formula & case & theory & remark & lower principal in-plane strain from the bulk's lattice (positive if tensile) [%] & higher principal in-plane strain from the bulk's lattice (positive if tensile) [%] & energy gained by relaxing the in-plane lattice [meV per cation] \\
\hline
slab model of the orthorhombic Pca21 HfO2 (001) surface (free-standing, 8 cation layers) & uncapped film with its in-plane lattice relaxed, polar direction c, areas of the unrelaxed cut, sides named by that cut's polarization & r2SCAN+rVV10 & not checked against measurements; the film left that phase as it relaxed, and what it became depends on the search & -3.28 & 2.19 & 33.4 \\